Computed values

free pair of neutral nickel and bromine atoms, lowest electronic state found, classical scattering, repulsive part of the potential, vs. center-of-mass energy / scalar-relativistic Hartree-Fock (remark: not checked against measurements) / elastic momentum-transfer cross section Q$_m$ at 100 eV 3.72 Å² / elastic momentum-transfer cross section Q$_m$ at 300 eV 2.34 Å² / elastic momentum-transfer cross section Q$_m$ at 1000 eV 1.30 Å² / elastic momentum-transfer cross section Q$_m$ at 3000 eV 0.662 Å²
Janus MoSSe (S-Mo-Se from bottom to top) on monolayer MoSe$_2$ with AbA BaB stacking, stacking listed bottom to top, anions in uppercase, layers strained to a common in-plane lattice constant / HSE06-D3(BJ) on r2SCAN+rVV10 geometries (remark: not checked against measurements) / potential step ΔV (upper minus lower vacuum) 713.4 mV
aqueous-phase [Ti(C$_9$H$_6$NO)(OH)$_3$(H$_2$O)], distorted octahedral, singlet, ligand bound by 1 phenolic O and 1 ring N; ligand, in any protonation state: 8-hydroxyquinolinate / B3LYP-D4/C-PCM with no outer waters / highest vibrational wavenumber in the harmonic approximation 3832 cm-1
MoOF$_4$ + CO → MoF$_4$ + CO$_2$ (O transfer, gas phase) / ωB97X-D3(BJ) / Δ$_r$S(298 K, 1 bar) 24.8 J/(mol K) / ΔZPE of reaction 2.7 kJ/mol